Calculated properties

| formula | symmetry | case | functional | result |
|---|---|---|---|---|
| CdZn4Te4Se | Imm2 | Fe on Cd's site | the study of a defect in HSE06 (with r2SCAN+rVV10's lattice and size correction) | defect's acceptor level by HSE06, above the valence-band top 1.97 eV; defect's deepest level by HSE06, from the nearer band edge 0.07 eV |
| Ba₄Zr₃O₁₀ | I4/mmm | (001) face | G0W0@r2SCAN, with the vacuum from r2SCAN | electron affinity by G0W0 at the most stable face -0.07 eV; ionisation energy by G0W0 at the most stable face 5.15 eV |